DFT results

Within r²SCAN, NbV₂Mn₆ in I4/mmm is found to have a bulk modulus of 100 GPa.
KGa₂SbSe₂ in P4̄m2 was studied in r2SCAN+rVV10, where its bulk modulus equals 39 GPa.
Within r²SCAN, Zr₂Co₃Al in R3̄m is found to have a bulk modulus of 129 GPa.
Within r²SCAN, CdCr2Te2 in P-4m2 is found to have a bulk modulus of 40 GPa.
HfTiMn₃SiH₃ in P6₃mc was studied in PBEsol, where its bulk modulus equals 185 GPa.
ordered Sr₀.₂Ca₀.₈O in I4/m was studied in r²SCAN, where its bulk modulus equals 111 GPa.
Within r2SCAN+U, FeO in P4₂/mmc is found to have a bulk modulus of 141 GPa. Measurements on FeO (wüstite, Fm-3m) find a bulk modulus of 157 GPa (adiabatic, nonstoichiometric oxide).
Within r²SCAN, BeGe₂Sb₂ in C2/m is found to have a bulk modulus of 60 GPa.